formula  space group  case  functional  result
ScCuNiGe2  I-4m2  -  MACE-MPA-0 (machine-learned potential)  frequency of the lowest Γ-point optical mode (negative values denote imaginary frequencies) 75.62 cm^-1
rhombohedral AgCN  R3m  +1% equibiaxial strain in (11-20)  HSE06+D3  (11-20) out-of-plane strain -0.590 %
tetragonal Au4CoRu4  I4/mmm  -3.6% equibiaxial strain in (100)  LDA (VWN)  calculated band gap 0.0 eV
cubic MoHfSr2O6  Fm-3m  using the Ba2HfMoO6 cell parameters  r²SCAN  electron spin polarization in an energy window around EF 100 %; highest spin moment of any atom 1.638 Bohr magnetons